{"formula": "amorphous La2Si2O7", "case": "reaction La-O + CH3OH → La-OCH3 + H-O of one molecule with one La-O bond, at one 2.51 Å bond picked as typical, with the attacked La bonded to 7 O, and the leaving O to 1 Si and 2 La at angles of 97° and 136° to the bond", "xc": "PBE0-D3(BJ) on r²SCAN+rVV10 geometries", "remark": "the same calculation in r2SCAN+rVV10 missed its lab check on reaction energies; a learned potential made the glass; other bonds change too; the search is unsure in glasses with a metal; the molecule falls apart with no barrier", "reaction energy (from the free gas and the empty glass, negative if favourable) [eV]": 1.05}
{"formula": "fluorinated monoclinic HfO2(-111), with 18.3 F per nm²", "case": "ligand transfer F* + Al(CH3)3 → CH3* + AlF(CH3)2, which hands CH3 to a top Hf atom (originally bonded to 5 F and 3 O; already with 1 CH3 in place of as many F), 1.31 nm² cell", "xc": "ωB97M-V//r²SCAN+rVV10", "remark": "not checked against measurements; a surface atom is also pulled from its site; the product has a lower form; the starting surface has a lower form; the surface is metastable, as it has a lower form", "reaction energy (from the separated reactants to the separated products) [eV]": 1.21, "desorption energy of the gaseous product [eV]": 2.65}
{"formula": "reaction AlCpI* → AlI* + (Cp)* on Al/Cu-terminated η2-CuAl(001) (axes b < c < a)", "xc": "r²SCAN+rVV10//rev-vdW-DF2", "remark": "this method puts whole depositions too far uphill; an adsorbate has partly split", "reaction energy (each species adsorbed separately) [eV]": -0.13}
{"formula": "clean wurtzite ZnO(101̄0) surface", "case": "etch step *OH + *OH → *O + H2O(g) (H2O forming from OH and a neighbouring OH; once the site has reacted with 2 HBr), computational cell spanning 1.34 nm² in the surface plane", "xc": "RPBE//r²SCAN+rVV10", "remark": "not checked against measurements; the initial surface may have a lower form", "reaction energy (to the separated products) [eV]": 1.66, "reaction energy (to the adsorbed products, before desorption) [eV]": 1.03}
{"formula": "reaction Cu(acac)2* → Cu(CH3C(O)CHC(CH2)O)(acac)* + H* on Al/Cu-terminated θ-CuAl2(101)", "case": "acac: acetylacetonate", "xc": "optB88-vdW//rev-vdW-DF2", "remark": "this method puts whole depositions too far uphill", "reaction energy (each species adsorbed separately) [eV]": 0.28}
{"formula": "the reaction CHCHO* → CHCO* + H* on Rh(100)", "xc": "RPBE//rev-vdW-DF2", "remark": "not checked against measurements", "reaction energy (each species adsorbed separately) [eV]": -0.27}
{"formula": "Ni(CH₂CHCH₂)₂* → Ni(CH₂CHCH₂)* + CH₂CHCH₂* step on the Ni/Si-terminated NiSi(010) slab (bulk axes ordered b < a < c)", "xc": "r²SCAN+rVV10//rev-vdW-DF2", "remark": "this method puts whole depositions too far uphill", "reaction energy (each species adsorbed separately) [eV]": -1.28}
{"formula": "Si₂H₆* decomposition to 2 SiH₃* on the (110) surface of molybdenum already carrying 2.3 cyclopentadienyl (Cp) groups per square nanometer", "case": "1.75 nm² of surface per periodic cell", "xc": "rev-vdW-DF2", "remark": "not checked against measurements; an adsorbed state may be short-lived; it may split as it lands", "reaction energy (each species adsorbed separately) [eV]": -4.20}